| crystal | symmetry | functional | formation energy [eV per atom] |
|---|---|---|---|
| BaMgPdZn2 | Imm2, orthorhombic | r2SCAN meta-GGA | -0.35 |